| Formula | Space group | System | Method | Result | experimental value |
|---|---|---|---|---|---|
| SmMn$_2$Sn$_2$ intermetallic | I4/mmm, #139 | lattice parameters set to SmMn$_2$Ge$_2$ values | HSE06 | magnetic moment 2.7 μB per atom | - |
| Hf$_2$Ir$_2$Co$_2$InGa | P$\bar{4}$m2, #115 | P$\bar{4}$m2-type order, 67% pairs of dissimilar atoms | r²SCAN | calculated band gap 0.0 eV | - |
| Cu$_2$MnGeS$_4$ | I$\bar{4}$2m, #121 | (001)-plane biaxial strain: +1% | HSE06 | calculated band gap 1.6 eV | unstrained Cu2MnGeS4 (Pmn21): band gap = 1.9 eV |
| RbLiMoO4 | P31c | on the lattice of RbLiCrO4 | HSE06 | calculated band gap 6.2 eV | - |